Simulation summary

## Cr2ZrTe4 [#12]
DFT (PBE) results
formation energy: -0.40 eV/atom

## SrPd2AuZn2 [#65]
r2SCAN meta-GGA results
formation energy: -0.63 eV/atom

## CsHoCdTe3 [#63]
DFT (PBE) results
formation energy: -1.09 eV/atom

## Fe2N (diiron nitride) [#58]
DFT (PBE) results
formation energy: -0.02 eV/atom
observed: Fe2N (ζ orthorhombic, Pbcn): formation enthalpy -0.9 kcal/mol

## BaCaRhH5 [Imm2]
r2SCAN meta-GGA results
formation energy: -0.61 eV/atom

## BaAg2As2 [#139]
r2SCAN meta-GGA results
formation energy: -0.58 eV/atom

## KYCo2O5 [#123]
r²SCAN+U+rVV10 results
formation energy: -2.04 eV/atom

## CaTiN2 [#122]
DFT (PBE) results
formation energy: -1.33 eV/atom

## NaGaSi2O6 [#3], spin polarisation off
r2SCAN meta-GGA results
formation energy: -2.64 eV/atom

## Cs2PtAu2(CN)4 [#12]
r²SCANh results
formation energy: -0.04 eV/atom

## La2FeSb4 [P-4m2]
r2SCAN meta-GGA results
formation energy: -0.83 eV/atom

## CePt3Si [#99]
r2SCAN meta-GGA results
formation energy: -1.15 eV/atom

## LaAlGe (lanthanum aluminum germanide) [#109]
r2SCAN meta-GGA results
formation energy: -0.80 eV/atom

## Rh2Ga [#65]
DFT (PBE) results
formation energy: -0.35 eV/atom

## KGaTe2 [#122]
r2SCAN meta-GGA results
formation energy: -0.81 eV/atom

## U3SiN [Pm-3m]
r2SCAN meta-GGA results
formation energy: -0.55 eV/atom

## K3NaF4 [Pm-3m]
HSE06 hybrid DFT results
formation energy: -2.74 eV/atom

## Li2Zn3O4 [#115]
r2SCAN meta-GGA results
formation energy: -1.74 eV/atom

## Pa2TiN3 [#71]
r2SCAN meta-GGA results
formation energy: -1.68 eV/atom

## InSiS3 [#148], spin polarisation off
r2SCAN meta-GGA results
formation energy: -0.73 eV/atom

## MgFe2As2 [P-4m2]
r2SCAN meta-GGA results
formation energy: -0.23 eV/atom

## LiGdO2 [#12]
r2SCAN meta-GGA results
formation energy: -3.06 eV/atom

## CsNbTe3 [#20]
r2SCAN meta-GGA results
formation energy: -0.80 eV/atom

## LiGdW2B6 [#6]
r2SCAN meta-GGA results
formation energy: -0.41 eV/atom